Computed values

Within HSE06, a vacancy of Se in free-standing monolayer WSSe (Janus 2H) (remark: not checked against measurements) is found to have a formation energy when neutral (from solid Se) of 2.60 eV.
Within harmonic transition-state theory on rev-vdW-DF2, AlH3(N(CH3)3)* → AlH2(N(CH3)3)* + H* on Ni(111) (remark: this method missed its lab check on barriers; it probably has a faster way to split) is found to have a log10 of the forward rate constant in s⁻¹ (200 °C) of 13.0, a log10 of the forward rate constant in s⁻¹ (300 °C) of 13.1, a log10 of the forward rate constant in s⁻¹ (400 °C) of 13.1, a log10 of the backward rate constant in s⁻¹ (300 °C, per site at unit coverages) of 11.1 and a log10 of the reaction probability per collision from the gas (300 °C) of 0.0.
ruthenium interstitial in amorphous Hf2Si2O5N2 (net charge +3, Fermi energy at midgap, cell average over ground-state sites) was studied in r²SCAN (remark: not checked against measurements; a learned potential made the glass), where its solution energy (against bulk Ru) equals 4.16 eV and its solution energy (against a free Ru atom) equals -2.11 eV.
Within r2SCAN ΔSCF on r2SCAN+rVV10 geometries, a surface Ga atom (bonded to 3 O, and to N of the adsorbate; 1.1 Å below the adsorbate-free surface's top heavy atom) beside intact adsorbed SiH(NMe2)3 on pristine am-InGaZnO4 surface (adsorption density 0.86 nm⁻²) (remark: its lab check passed, but had no case like this; one small patch, and a learned potential made the glass; its calibration, in a metal, may not carry over; at best metastable, as a reacted form is lower; a bond of the surface opens) is found to have a core-level Ga 2p3/2 binding energy (from the vacuum level of the adsorbate-free surface, calibrated to one measured line) of 1123.58 eV.
the gas-phase reaction Ir(allyl)(CO)3 → Ir(allyl)(CO)2 + CO was studied in a collision-limit estimate on CCSD(T)//PBE0-D3(BJ) (remark: not checked against measurements), where its log10 of an upper bound on the high-pressure rate constant in s⁻¹ (200 °C) equals 11.1, its log10 of an upper bound on the high-pressure rate constant in s⁻¹ (300 °C) equals 12.3 and its log10 of an upper bound on the high-pressure rate constant in s⁻¹ (400 °C) equals 13.1.
A C atom (in CH3; bonded to 3 H, and to Ga of the surface) of reacted InMe3 (split into C2H6In (on As) and CH3 (on Ga)) on clean GaAs(110) (adsorption density 0.74 nm⁻²) was studied in r2SCAN ΔSCF on r2SCAN+rVV10 geometries (remark: its lab check passed, but had no case like this; other products may be lower), where its core-level C 1s binding energy (from the vacuum level of the adsorbate-free surface, calibrated to one measured line) equals 288.02 eV.
Within r2SCAN+rVV10 on r2SCAN geometries, an interstitial Co atom in fluorinated silicate glass (SiOF) containing 7% F (q = 0, ensemble mean over amorphous models, lowest-energy site in each) (remark: not checked against measurements; the glass is a bond-switching model) is found to have a solution energy (against bulk Co) of 3.66 eV and a solution energy (against a free Co atom) of -1.23 eV.
the gas-phase reaction BiH3 → BiH + H2 was studied in ωB97M(2)//PBE0-D3(BJ) (remark: not checked against measurements; the products need a change of spin), where its activation enthalpy at 298 K (one step) equals 105.9 kJ/mol.